Simulation summary

## tetragonal Al5CoMo in #123
PBEsol+DMFT results
largest long-lived d-shell local moment in the paramagnetic state: 0.464 μB
instantaneous d-shell moment (maximum over sites): 1.784 μB
quasiparticle mass enhancement 1/Z: 1.306

## stannite-type copper manganese tin selenide, +2% biaxial strain parallel to (001), zero out-of-plane strain
PBEsol+DMFT results
largest long-lived d-shell local moment in the paramagnetic state: 4.527 μB
instantaneous d-shell moment (maximum over sites): 4.568 μB

## rhombohedral Pd5Ge in #155, lattice fixed to that of Pd5Sn
PBEsol+DMFT results
largest long-lived d-shell local moment in the paramagnetic state: 0.040 μB
instantaneous d-shell moment (maximum over sites): 0.694 μB
quasiparticle mass enhancement 1/Z: 1.086

## Co5Pt in Cmmm
PBEsol+DMFT results
largest long-lived d-shell local moment in the paramagnetic state: 0.853 μB
instantaneous d-shell moment (maximum over sites): 1.650 μB
quasiparticle mass enhancement 1/Z: 2.267

## rhombohedral RhPt in #166
PBEsol+DMFT results
largest long-lived d-shell local moment in the paramagnetic state: 0.210 μB
instantaneous d-shell moment (maximum over sites): 1.303 μB
quasiparticle mass enhancement 1/Z: 1.155

## RbCo2P2 in I4/mmm
PBEsol+DMFT results
largest long-lived d-shell local moment in the paramagnetic state: 0.084 μB
instantaneous d-shell moment (maximum over sites): 1.392 μB
quasiparticle mass enhancement 1/Z: 1.209

## Mn3NiN in P-4m2
PBEsol+DMFT results
largest long-lived d-shell local moment in the paramagnetic state: 2.298 μB
instantaneous d-shell moment (maximum over sites): 2.871 μB

## tetragonal titanium(II) telluride (TiTe) in #109
PBEsol+DMFT results
largest long-lived d-shell local moment in the paramagnetic state: 0.152 μB
instantaneous d-shell moment (maximum over sites): 1.710 μB
quasiparticle mass enhancement 1/Z: 1.252

## CaNiGa6 in P4/mmm, on the lattice of CaAuGa6
PBEsol+DMFT results
largest long-lived d-shell local moment in the paramagnetic state: 0.047 μB
instantaneous d-shell moment (maximum over sites): 0.975 μB
quasiparticle mass enhancement 1/Z: 1.066

## orthorhombic MoWTa2N4 in #25
PBEsol+DMFT results
largest long-lived d-shell local moment in the paramagnetic state: 0.124 μB
instantaneous d-shell moment (maximum over sites): 1.706 μB
quasiparticle mass enhancement 1/Z: 1.059

## CrSe2 in P-3m1
PBEsol+DMFT results
largest long-lived d-shell local moment in the paramagnetic state: 2.735 μB
instantaneous d-shell moment (maximum over sites): 3.094 μB

## PtCo3 in Pm-3m
PBEsol+DMFT results
largest long-lived d-shell local moment in the paramagnetic state: 1.095 μB
instantaneous d-shell moment (maximum over sites): 1.734 μB
quasiparticle mass enhancement 1/Z: 2.800

## tetragonal PtTiY in #129, lattice fixed to that of YScPt
PBEsol+DMFT results
largest long-lived d-shell local moment in the paramagnetic state: 0.145 μB
instantaneous d-shell moment (maximum over sites): 1.619 μB
quasiparticle mass enhancement 1/Z: 1.075

## MnFe2Co3 in P4/mmm
PBEsol+DMFT results
largest long-lived d-shell local moment in the paramagnetic state: 3.397 μB
instantaneous d-shell moment (maximum over sites): 3.590 μB

## MnGa2Al6 in P-62m
PBEsol+DMFT results
largest long-lived d-shell local moment in the paramagnetic state: 0.212 μB
instantaneous d-shell moment (maximum over sites): 1.850 μB
quasiparticle mass enhancement 1/Z: 1.133

## tetragonal NbTi2Sb in #123
PBEsol+DMFT results
largest long-lived d-shell local moment in the paramagnetic state: 0.131 μB
instantaneous d-shell moment (maximum over sites): 1.736 μB
quasiparticle mass enhancement 1/Z: 1.169

## tetragonal PtMo3GeSi3 in #99
PBEsol+DMFT results
largest long-lived d-shell local moment in the paramagnetic state: 0.193 μB
instantaneous d-shell moment (maximum over sites): 1.764 μB
quasiparticle mass enhancement 1/Z: 1.107

## trigonal NbSn3S2Se3 in #156
PBEsol+DMFT results
largest long-lived d-shell local moment in the paramagnetic state: 0.298 μB
instantaneous d-shell moment (maximum over sites): 1.815 μB
quasiparticle mass enhancement 1/Z: 1.177

## trigonal Al2MoFe3 in #156
PBEsol+DMFT results
largest long-lived d-shell local moment in the paramagnetic state: 1.900 μB
instantaneous d-shell moment (maximum over sites): 2.356 μB

## trigonal Ga2CrS4 in #164
PBEsol+DMFT results
largest long-lived d-shell local moment in the paramagnetic state: 3.878 μB
instantaneous d-shell moment (maximum over sites): 3.982 μB

## hexagonal TiZrGe in #189
PBEsol+DMFT results
largest long-lived d-shell local moment in the paramagnetic state: 0.124 μB
instantaneous d-shell moment (maximum over sites): 1.637 μB
quasiparticle mass enhancement 1/Z: 1.118

## cubic Ir3Cr in #221
PBEsol+DMFT results
largest long-lived d-shell local moment in the paramagnetic state: 1.089 μB
instantaneous d-shell moment (maximum over sites): 2.305 μB
quasiparticle mass enhancement 1/Z: 1.792

## cubic PtRuHfSc in #216
PBEsol+DMFT results
largest long-lived d-shell local moment in the paramagnetic state: 0.109 μB
instantaneous d-shell moment (maximum over sites): 1.466 μB
quasiparticle mass enhancement 1/Z: 1.062

## hexagonal CrV3B8 in #191
PBEsol+DMFT results
largest long-lived d-shell local moment in the paramagnetic state: 0.748 μB
instantaneous d-shell moment (maximum over sites): 2.037 μB
quasiparticle mass enhancement 1/Z: 1.565